DFT results

Ta3TiCN3 (space group P4mm)
functional: PET-OMAD-S (machine-learned potential)
minimum optical phonon frequency ω_min at the Γ point (imaginary modes negative): 87.53 cm⁻¹

CaBiN (space group Pmmn)
functional: HSE06
arithmetic mean of the Voigt and Reuss shear moduli: 24.17 GPa
E_VRH: 62.94 GPa
νH: 0.302
longitudinal wave velocity of the polycrystalline aggregate: 3.574 km s⁻¹
polycrystalline shear wave velocity: 1.904 km s⁻¹
ΘD (elastic): 226.6 K

In5P2As2Sb (space group Cm)
functional: PET-OMAD-S (machine-learned potential)
ΘD (elastic): 236.8 K

niobium fluoride NbF4 (space group I4/mmm), under uniaxial strain of -1% in the [100] direction
functional: vdW-DF2
mean atomic volume: 14 A^3/atom

lead manganese iodide PbMn2I6 (space group C2/m)
functional: PBEsol+DMFT
largest screened d-shell local moment in the paramagnetic phase: 4.879 μ_B
maximum short-time (τ = 0) d-shell moment: 4.891 μ_B

Ti2MoC (space group C2/m)
functional: revTPSS
remark: doubtful: it includes the strain energy of another functional's geometry
formation energy from the elements: -0.5 eV atom⁻¹

NaCdPO4 (space group I-4), ε_biax = +3% in the (100) plane
functional: HLE16
average high-frequency dielectric constant: 2.142
static refractive index n(0) averaged over directions: 1.464

Ti2InN (space group R3m)
functional: PBEsol
DOS near EF (about ±0.2 eV): 0.582 states/eV per atom
avg. Fermi velocity vF: 2.590 10⁵ m/s
isotropically averaged Drude plasma energy: 3.248 eV
ab-plane unscreened plasma frequency: 3.596 eV
free-carrier plasma energy in the c direction: 2.407 eV
direction-averaged resistivity scaling figure of merit (ρ0λ): 16.62 10⁻¹⁶ Ω m²